Computed values

- surface reaction BH3_ads → BH2_ads + H_ads on Mo(110) with 23.2 × 10¹⁴ cm⁻² of preadsorbed B, in-plane cell area 1.12 nm²: RPBE//rev-vdW-DF2 (remark: an adsorbed state may be short-lived) transition-state energy relative to the separately adsorbed products 0.46 eV